{"compound": "HfB2/InAs(100) Schottky junction", "method": "r²SCAN", "interface energy E_int [J/m^2]": 1.66}
{"compound": "Sn/InAs(100) Schottky junction", "method": "r²SCAN", "interface energy E_int [J/m^2]": 0.178}
{"compound": "Ti5Ge3/SiGe(100) Schottky junction", "method": "r²SCAN", "interface energy E_int [J/m^2]": 1.15}
{"compound": "Ag on InAlAs2(001)", "method": "r²SCAN", "interface energy E_int [J/m^2]": 0.764}
{"compound": "Ba on GaSb(110)", "method": "r²SCAN", "interface energy E_int [J/m^2]": -2.33}
{"compound": "Er3Si5/ZnSe(001) Schottky junction", "method": "r²SCAN", "interface energy E_int [J/m^2]": -0.720}
{"compound": "Os on ZnSe(110)", "method": "r²SCAN", "interface energy E_int [J/m^2]": 2.45}
{"compound": "Ca/CdTe(110) Schottky junction", "method": "r²SCAN", "interface energy E_int [J/m^2]": -4.04}
{"compound": "PtGe on CdSe(0001)", "method": "r²SCAN", "interface energy E_int [J/m^2]": 0.921}
{"compound": "SrGe/Ge(100) Schottky junction", "method": "r²SCAN", "interface energy E_int [J/m^2]": 0.326}
{"compound": "K/AlP(001) Schottky junction", "method": "r²SCAN", "interface energy E_int [J/m^2]": 0.328}
{"compound": "TiSi on GaAs(110)", "method": "r²SCAN", "interface energy E_int [J/m^2]": 1.16}
{"compound": "Y5Si3 on Si(001)", "method": "r²SCAN", "interface energy E_int [J/m^2]": 0.468}
{"compound": "NbGe2/SiGe(110) Schottky junction", "method": "r²SCAN", "interface energy E_int [J/m^2]": 1.15}
{"compound": "HfSi2/GaSb(100) Schottky junction", "method": "r²SCAN", "interface energy E_int [J/m^2]": 0.744}
{"compound": "Y on Cd2SeTe(001)", "method": "r²SCAN", "interface energy E_int [J/m^2]": -3.37}
{"compound": "CaSi/Si(100) Schottky junction", "method": "r²SCAN", "interface energy E_int [J/m^2]": 0.583}
{"compound": "Zr5Si3/Ga2AsP(001) Schottky junction", "method": "r²SCAN", "interface energy E_int [J/m^2]": 0.171}
{"compound": "Rh2Si/AlAs(001) Schottky junction", "method": "r²SCAN", "interface energy E_int [J/m^2]": 0.848}
{"compound": "Al/AlGaAs2(001) Schottky junction", "method": "r²SCAN", "interface energy E_int [J/m^2]": 0.785}
{"compound": "Ir/Si(110) Schottky junction", "method": "r²SCAN", "interface energy E_int [J/m^2]": -1.70}
{"compound": "Er/AlGaSb2(001) Schottky junction", "method": "r²SCAN", "interface energy E_int [J/m^2]": -2.01}
{"compound": "Sc/SiGe(100) Schottky junction", "method": "r²SCAN", "interface energy E_int [J/m^2]": -2.59}
{"compound": "Pd2Si/Ga2AsP(110) Schottky junction", "method": "r²SCAN", "interface energy E_int [J/m^2]": 1.07}